Calculated properties

Compound, Space group, Case, Method, Remark, Result
NbCs2Br2I4, No. 139, -, PBEsol, -, density of states within about 0.2 eV of the Fermi level 1.013 states/eV per atom
Ir-Ni compound IrNi7, No. 225, "+3% uniaxial deformation along [001], cell otherwise fixed", PBEsol, -, "density of states within about 0.2 eV of the Fermi level 1.831 states/eV per atom; spin polarisation near the Fermi level -51.22 %; largest spin moment on one atom 0.794 μB; energy relative to the unstrained cell 9.246 meV/atom; uniaxial stress, positive in tension 9.056 GPa"
magnesium cobalt germanide MgCo2Ge, No. 123, -, PBEsol+SOC, -, "density of states within about 0.2 eV of the Fermi level 0.505 states/eV per atom; largest orbital moment on one atom, in size 0.001 μB"
iron aluminum germanide Fe3Al2Ge, No. 164, -, PBEsol+SOC, -, "density of states within about 0.2 eV of the Fermi level 0.923 states/eV per atom; largest spin moment on one atom 0.406 μB; largest orbital moment on one atom, in size 0.021 μB"
barium silver aluminum telluride BaAg2AlTe4, No. 121, at the lattice parameters of BaAg2AlSe4, HISS, -, density of states within about 0.2 eV of the Fermi level 0.255 states/eV per atom
WCo, Pm-3m, -, LDA, not the ground state, density of states within about 0.2 eV of the Fermi level 1.764 states/eV per atom; mean Fermi velocity 3.511 10⁵ m/s; largest spin moment on one atom 0.000 μB
Y-Al-Co compound Y2AlCo3, No. 166, -, LDA, -, density of states within about 0.2 eV of the Fermi level 0.925 states/eV per atom
Zn7Cu, Fmmm, "-4.5% biaxial strain in the (010) plane, other dimensions held", HSE06, "doubtful: the k-mesh, or the interpolation on it, may be too coarse", density of states within about 0.2 eV of the Fermi level 0.244 states/eV per atom